Computed values

LAK on r2SCAN geometries gives an O atom (bonded to 3 In and 1 Zn; to 3 In without the defect; 3.32 Å from the defect) at interstitial H (charge -1; as H on metal; nearest metals In at 1.9 Å, In at 2.0 Å, Zn at 2.7 Å, In at 2.9 Å and In at 3.5 Å) in a-In-Zn-O (cation ratio In:Zn = 5:1) (remark: such values missed their lab check; a learned potential made the glass; usually not the lowest form at this charge; includes a lasting rearrangement of the glass) a quadrupole coupling C_Q of ¹⁷O of -2.94 MHz.
DFT (r2SCAN) predicts that an O atom (bonded to 3 In and 2 Ga at 2.06 to 2.54 Å) in a-In-Ga-O (cation ratio In:Ga = 2:1) (melt-quench model no. 3, without defects) (remark: such values missed their lab check; a learned potential made the glass) has a quadrupole coupling C_Q of ¹⁷O of -2.47 MHz and a field-gradient asymmetry η of 0.82.